{"compound": "ScMnGe", "space_group": "P4/nmm", "system": "(100) surface, 9.5 Å film", "method": "DFT-LDA", "WF [eV]": 4.17}